Formula & Symmetry & Theory & Cell volume per atom [A^3/atom] \\
\hline
Co4As4Te3Se & R3 & MACE-MPA-0 (machine-learned potential) & 17.9 \\